Simulation summary

rhombohedral NaN<sub>3</sub>, (10-10) surface plane, 5.3 Å film by DFT (r2SCAN) => E<sub>vac</sub> − E<sub>VBM</sub> 4.16 eV